compound  case  functional  remark  result
InGaZnO₄ in a low-density amorphous state at 5.24 g/cm³  In atom (bonded to 5 O; 3.92 Å from the defect) at an O vacancy (charge +2; the missing O was bonded to 2 Ga and 1 Zn; nearest metals Zn at 2.3 Å, Ga at 2.5 Å, Ga at 2.7 Å, In at 3.3 Å and Ga at 3.8 Å)  DFT (r2SCAN)  not checked against measurements; a learned potential made the glass; includes a lasting rearrangement of the glass; without the cell's charged background, about 0.2 eV higher per unit of positive charge; with the core hole its sign may differ  initial-state In 1s binding-energy shift (relative to its element's mean in the defect-free film) 0.15 eV; initial-state In 1s binding-energy shift (relative to the same atom without the defect) -0.19 eV
Si (silicon)  antimony-vacancy complex (v(Si)–Sb(Si)), minimum-energy geometry along the jump path  DFT (r2SCAN)  a rival form or path lies close; this method missed its lab check  lowest principal value of the elastic dipole (positive if it expands the crystal) (charge +1, Fermi level at the valence band top) -5.1 eV; middle principal value of the elastic dipole (positive if it expands the crystal) (charge +1, Fermi level at the valence band top) -5.1 eV; highest principal value of the elastic dipole (positive if it expands the crystal) (charge +1, Fermi level at the valence band top) 7.5 eV
amorphous SiO2 with 4.1 Si-CH3 per nm²  etch step (*O)2Si(CH3)2 + H2O(g) → (*O)2Si(CH3)(OH) + CH4(g) (H2O replacing CH3), at the Si that starts bonded to O at 1.64, O at 1.65, C at 1.84 and C at 1.85 Å, whose 1.85 Å bond breaks, 1.45 nm² cell  transition-state theory on HSE06-D3(BJ)//r2SCAN+rVV10  r2SCAN+rVV10 missed its lab check on barriers; may include the release of crowding strain; one patch of a glass that a learned potential made; one site of one small amorphous model  log10 of the rate of crossing the barrier in s⁻¹ (from the gas at 1 Torr, per free site, 25 °C) -30.3; log10 of the rate of crossing the barrier in s⁻¹ (from the gas at 1 Torr, per free site, 250 °C) -16.4; log10 of the rate of crossing the barrier in s⁻¹ (from the gas at 1 Torr, per free site, 600 °C) -8.9; log10 of the rate constant of crossing the barrier in s⁻¹ (from the adsorbed state, 25 °C) -26.2; log10 of the rate constant of crossing the barrier in s⁻¹ (from the adsorbed state, 250 °C) -10.3; log10 of the rate constant of crossing the barrier in s⁻¹ (from the adsorbed state, 600 °C) -1.9
reaction ring-C6* → chain-C6* on Ni/Si-terminated NiSi(111)  chain-C6: a chain of bare carbon atoms, ring-C6: a ring of bare carbon atoms  optB88-vdW//rev-vdW-DF2  the same calculation in rev-vdW-DF2 missed its lab check; the surface itself rearranges  activation barrier from the adsorbed reactant 2.13 eV
gas-phase DEA channel CoCl₂(OH) + e⁻ → CoCl₂⁻ + OH  -  CCSD(T)//ωB97X-D3(BJ)  not checked against measurements  thermochemical threshold energy at 0 K -0.45 eV
free-standing HfO₂ slab (parent phase: polar orthorhombic Pca21, orientation: (111), cation layers: 5)  polarization along c, H₂O adsorbed on both sides, 1 per side per 45 Å² surface cell  r2SCAN+rVV10  not checked against measurements  mean cation Bader charge in cation layer 1 (counted from the polarization's positive face) 2.65 e; mean cation Bader charge in cation layer 2 (counted from the polarization's positive face) 2.66 e; mean cation Bader charge in cation layer 3 (counted from the polarization's positive face) 2.66 e; mean cation Bader charge in cation layer 4 (counted from the polarization's positive face) 2.66 e; mean cation Bader charge in cation layer 5 (counted from the polarization's positive face) 2.65 e
CH3 adsorbed on Al-terminated θ-CuAl2(001) precovered with 2.2 acac per nm²  1.83 nm² cell, acac: acetylacetonate  rev-vdW-DF2  the surface itself rearranges; the layer rearranges into a higher form than its reference, and a lower one may exist; the layer has a lower arrangement that the search missed  shortest bond from adsorbate C to surface Al 2.00 Å; C-H bond length within the adsorbate 1.10 Å
gas-phase reaction CoCp(CO) + cyclo[NHSiH2NHSiH2] → CoH(cyclo[NSiH2NHSiH2])Cp(CO)  second reactant: a molecular model of a silazane ring of two Si; surface modeled: silicon nitride  ωB97M-V//ωB97X-D3(BJ)  not checked against measurements; a structure keeps a stray imaginary mode  activation enthalpy at 298 K (from separated reactants, singlet path) 81.9 kJ/mol